Simulation summary

RPBE//r²SCAN+rVV10 run on (101̄0) LaCl₃ surface, reaction La(NMe2)2* + Cl* → La vacancy + LaCl(NMe2)2(g) at a top La atom (originally bonded to 8 Cl), 1.96 nm² surface cell (remark: not checked against measurements) finished: desorption energy of the etch product = 1.30 eV
ωB97M-V//r²SCAN+rVV10 run on (001) SnF₄ surface, reaction Sn(THF)2* + 4 F* → Sn vacancy + SnF4(THF)2(g) at a top Sn atom (originally bonded to 6 F), 1.65 nm² surface cell (remark: not checked against measurements; a state may be metastable) finished: desorption energy of the etch product = 4.07 eV
rev-vdW-DF2//r²SCAN+rVV10 run on fluorinated monoclinic HfO₂(1̄11) surface at a F coverage of 18.3 nm⁻², reaction Hf(SCH3)4* → Hf vacancy + Hf(SCH3)4(g) at a top Hf atom (originally bonded to 6 F; already out on the surface, 6.3 Å from its lattice site), rebuilt surface structure, A_cell = 1.31 nm² (remark: not checked against measurements; includes a rearrangement of the surface; the surface has many rebuilt forms, and lower ones may exist; the surface is metastable, as it has a lower form) finished: desorption energy of the etch product = 3.07 eV
ωB97M-V//r²SCAN+rVV10 run on SrF2(111), reaction Sr(dmae)2* → Sr vacancy + Sr(dmae)2(g) (dmae = 2-dimethylaminoethoxide) at a top Sr atom (originally bonded to 7 F), 1.29 nm² cell (remark: not checked against measurements; crowded by its periodic images) finished: desorption energy of the etch product = 6.87 eV
r²SCAN+rVV10 run on (101̄4) MnCl₂ surface, reaction Mn(en)* + 2 Cl* → Mn vacancy + MnCl2(en)(g) (en = ethylenediamine) at a top Mn atom (originally bonded to 5 Cl), 1.58 nm² surface cell (remark: not checked against measurements) finished: desorption energy of the etch product = 2.66 eV
RPBE//r²SCAN+rVV10 run on GaF₃(011̄2) surface at its five-coordinated site, reaction Ga(Me2amd)3* → Ga vacancy + Ga(Me2amd)3(g) (Me2amd = N,N'-dimethylacetamidinate) at a top Ga atom (originally bonded to 5 F), 2.01 nm² surface cell (remark: not checked against measurements; a state may be metastable) finished: desorption energy of the etch product = -0.18 eV
rev-vdW-DF2//r²SCAN+rVV10 run on α-AlF₃(011̄2) with an added AlF₃ monomer, reaction Al(CH3CN)2* + 3 F* → AlF3(CH3CN)2(g) at the added Al atom (originally bonded to 5 F), 1.92 nm² surface cell (remark: not checked against measurements; a state may be metastable) finished: desorption energy of the etch product = 3.50 eV